DFT results

When tetragonal RbMnCoAs$_{2}$ (I-4m2, #119) is calculated with r2SCAN, the E$_{form}$ is -0.47 eV atom⁻¹.
When alpha-yttrium trialuminide is calculated with r2SCAN, the elastic shear modulus is 44.9 GPa and the E is 112 GPa.
We ran HSE06 on orthorhombic Ac$_{3}$BSe$_{6}$ (Cmc2$_{1}$, #36) and found that its computed E$_{g}$ is 2.49 eV.
We ran derived from HSE06, and from the study of doping limits (r2SCAN, against HSE06's band edges) on hexagonal ZnWN$_{2}$ (P6$_{3}$/mmc, #194) and found that its Fermi energy range ΔE$_{F}$ between the two doping limits is 0.78 eV.